Formula, Space group, Theory, Formation enthalpy [eV per atom]
C6 Nb3 Ta2 Ti1, No. 6, GGA-PBEsol, -0.72
multilayer Ti3C2 MXene, -, PET-OMat-S (machine-learned potential), -0.74
ordered Sn0.25Ge0.375Si0.375, No. 156, PET-OMAD-S (machine-learned potential), 0.10
lithium aluminum telluride, No. 160, GGA-PBEsol, -0.55